DFT results

Within DFT (PBE), a (001)-oriented surface of InScO3 (C2/m, No. 12) (6.6 Å thin film) is found to have a mean nearest-neighbor separation of 2.118 angstrom, a vertical distance between the film's topmost and bottommost nuclei of 4.441 angstrom and a minimum nearest-neighbour distance of 2.064 angstrom.